First-principles data

- tetragonal Fr3Sb (space group No. 139): DFT (PBEsol) volume 49.2 Å3/atom
- NbPt3Al2 (space group P4/mmm): MACE-MPA-0 (machine-learned potential) volume 15.0 Å3/atom
- monoclinic Nb4PdPt3Ge4 (space group No. 6): HSEsol volume 15.5 Å3/atom
- rhombohedral Sc4Ir3Ag (space group No. 166): PET-OMat-S (machine-learned potential) volume 17.6 Å3/atom
- orthorhombic Al6PSb5 (space group No. 25): DFT (r2SCAN) volume 27.8 Å3/atom
- rhombohedral Sr4IrS6 (space group No. 167): AM05 volume 23.2 Å3/atom
- orthorhombic Pb2CdSe3 (space group No. 71): hybrid DFT (HSE06) volume 27.3 Å3/atom
- rhombohedral V3Ru4Zn (space group No. 166): DFT (r2SCAN) volume 13.3 Å3/atom
- trigonal LaIr2O6 (space group No. 162): SOGGA volume 13.4 Å3/atom
- tetragonal Zn2OSe (space group No. 122): DFT (PBEsol) volume 16.3 Å3/atom
- Hg3P2Cl2 (space group P-1): rev-vdW-DF2 volume 26.9 Å3/atom
- monoclinic Ga2AlInAs3Sb (space group No. 8): DFT (PBEsol) volume 25.5 Å3/atom
- MgZnSi2P4 (space group I-4): hybrid DFT (HSE06) volume 19.9 Å3/atom
- orthorhombic CaAgAu3P2 (space group No. 38): DFT (PBEsol) volume 18.4 Å3/atom
- monoclinic Sc6S5 (space group No. 12): r2SCAN+SOC volume 18.7 Å3/atom
- monoclinic GaAlNSb (space group No. 9): DFT (r2SCAN) volume 17.9 Å3/atom
- orthorhombic Sc7Sn2Te2 (space group No. 44): PET-OMat-S (machine-learned potential) volume 24.3 Å3/atom
- orthorhombic Cu2SiGeO6 (space group No. 25): r2SCAN+D3(BJ) volume 11.6 Å3/atom
- trigonal YbGd2In3 (space group No. 164): DFT (PBEsol) volume 26.1 Å3/atom
- tetragonal FrNaTe (space group No. 129): DFT (PBEsol) volume 40.2 Å3/atom
- triclinic Zr4Os (space group No. 2): PET-OMAD-S (machine-learned potential) volume 20.1 Å3/atom
- trigonal BaTaSbO6 (space group No. 149): DFT (r2SCAN) volume 15.8 Å3/atom
- tetragonal BaZn2Bi2 (space group No. 139): DFT (PBEsol) volume 27.4 Å3/atom
- CaPd4Ge2 (space group P42/mnm): PET-OMat-S (machine-learned potential) volume 17.7 Å3/atom
- hexagonal HNiOCl (space group No. 186): SevenNet-0 (machine-learned potential) volume 13.3 Å3/atom
- chalcopyrite ZnSnN2: hybrid DFT (HSE06) volume 13.5 Å3/atom
- tetragonal Li2CdSiS4 (space group No. 82): DFT (r2SCAN) volume 20.8 Å3/atom
- tetragonal NbPd6Sb (space group No. 123): PET-MAD-S 1.6 (machine-learned potential) volume 15.9 Å3/atom
- orthorhombic Hf2Zr2SiC2 (space group No. 63): vdW-DF3-opt2 volume 15.6 Å3/atom
- triclinic K3Rb5Pd4S4Se4 (space group No. 1): DFT (r2SCAN) volume 27.2 Å3/atom
- Ba2Ca2Bi2S (space group Fmmm): hybrid DFT (HSE06) volume 36.5 Å3/atom
- orthorhombic LiCuAg3Zn4 (space group No. 44): SevenNet-0 (machine-learned potential) volume 15.4 Å3/atom